ScInCrF6 [C2] by SevenNet-l3i5 (machine-learned potential) → VRH shear modulus G 10.61 GPa, Hill-averaged Young's modulus 28.19 GPa, Poisson's ratio νH in the Hill approximation 0.328, longitudinal sound velocity vl (polycrystalline) 3.571 km/s, shear sound speed (polycrystalline) 1.806 km/s, θD from the mean sound velocity 228.0 K
V2Ni13(010) [P-1], 11.4 Å thick by DFT (r2SCAN) → ⟨dNN⟩ 2.398 Å, slab thickness between the outermost nuclei 10.86 Å, closest atom–atom distance 2.331 Å
Ti5Ru3, (110)-oriented film, around 9 Å in thickness by SOGGA → calculated band gap 0.00 eV
Pd2Pt [P-1] by EV93 → density of states within about 0.4 eV of the Fermi energy 1.639 states/eV per atom
BaSr2Zn [P4/mmm] by DFT (PBEsol) → stiffness matrix element C13 8.62 GPa, stiffness matrix element C33 26.66 GPa, stiffness matrix element C44 10.89 GPa, Poisson's ratio νH in the Hill approximation 0.213, longitudinal sound velocity vl (polycrystalline) 2.816 km/s, shear sound speed (polycrystalline) 1.700 km/s
Pd2Zn3 [R-3m] by DFT (PBEsol) (remark: doubtful) → density of states within about 0.4 eV of the Fermi energy 0.217 states/eV per atom
Zr3CN2 [P-6m2], neutral carbon interstitial (C(i)), pure-element reservoirs, 36-atom supercell by r2SCAN+SOC (remark: doubtful: it includes the strain energy of another functional's geometry) → energy of formation 3.47 eV
YGa2AlN4 [Pmm2], neutral gallium vacancy (VGa), supercell size: 32 atoms by DFT (PBEsol) → calculated gap between the highest occupied and lowest unoccupied levels 0.022 eV
SrAu2Ga2 [P4/nmm] by hybrid DFT (HSE06) → density of states within about 0.4 eV of the Fermi energy 0.383 states/eV per atom
TiAu4 [I4/m], aluminum replacing gold (AlAu), 25% Al doping by DFT (PBEsol) (remark: doubtful: the average over energy may be far from the value at the Fermi level itself, and can even change the other way) → density of states within about 0.4 eV of the Fermi energy 0.625 states/eV per atom
PtZn3(100) [Pmmn], 6.5 Å thick by optB88-vdW → density of states within about 0.2 eV of the Fermi energy 0.351 states/eV per atom
Cs2TaBr2Cl2I2 [Fmmm] by r2SCAN-L → mean atomic volume 36.7 A^3/atom
CrMo3C2N2 [P3m1], (11-20) surface, 5.6 Å film by DFT (PBEsol) → magnetic moment per atom 0.11 μB/atom
arsenopyrite-type RhSb2(001), 9.0 Å thick by hybrid DFT (HSE06) → vacuum work function 4.62 eV
Ba3ScPb2O9 [P-3m1], neutral lead vacancy (VPb), supercell size: 30 atoms by DFT (r2SCAN) (remark: doubtful: the cell, or its vacuum, may be too small for this result) → density of states within about 0.4 eV of the Fermi energy 0.504 states/eV per atom
Sn5Se5S [C2/m], (100) surface, 6.1 Å film by DFT (PBEsol) → surface energy σ 0.64 J/m2
SrB2MnO6 [R-3], neutral oxygen vacancy (VO), pure-element reservoirs, 40-atom supercell by hybrid DFT (HSE06) → energy of formation 1.30 eV
LaRuAsO [P4/nmm], (100) surface, 8.2 Å film by PBEsol+DMFT → calculated band gap 0.00 eV
Mn4Co8Al2SnSi [C2/m] by hybrid DFT (HSE06) (remark: doubtful) → heat of formation -0.28 eV atom⁻¹
NiBiO4(110) [I41md], 4.7 Å thick by DFT (r2SCAN) → ionization potential (IP) 7.14 eV
CsIrS2(11-20) [P63/mmc], 9.4 Å thick by DFT (r2SCAN) → surface energy σ 0.66 J/m2
double perovskite Ba2ScTaO6 [Fm-3m] by rSCAN → mean atomic volume 14.0 A^3/atom
double perovskite LiLa2SbO6(010), 8.6 Å thick by DFT (r2SCAN) → ionization potential (IP) 5.87 eV
Sr4Zn3F14 [P-62m] by DFT (r2SCAN) → electron band mass 0.57 m₀
Sc3TiIr4(110) [P4/mmm], 6.6 Å thick by r2SCAN+SOC → vacuum work function 4.28 eV
Mn3Si [P4/mmm], germanium replacing silicon (GeSi), 1/8 substitution by DFT (PBEsol) → substitutional energy 1.08 eV
HfSnSSe3 [P3m1] by optB88-vdW → calculated width of the largest electronic gap close to EF 0.261 eV, calculated gap between the highest occupied and lowest unoccupied levels 0.261 eV
HfZr3Ni2Ge2Si2 [Cm] by DFT (r2SCAN) → avg. distance from Hf to its 8 NNs 2.863 Å, avg. distance from Zr to its 8 NNs 2.835 Å
NiO2 [P63mc], sheet, 3 layers by optPBE-vdW → conduction band minimum below the vacuum level 7.37 eV
Na2TlPO4 [I-42m] by DFT (r2SCAN) → electron band mass 0.67 m₀
PtPdNi3 [C2/m] by AM05 → density of states within about 0.4 eV of the Fermi energy 1.528 states/eV per atom, spin polarization P close to the Fermi level -54.63 %, maximum local spin moment 0.788 μ_B
K8Na3Tl13 [R-3m], neutral K vacancy (16-fold site), 24-atom cell, from the pure elements by DFT (r2SCAN) → energy of formation 1.03 eV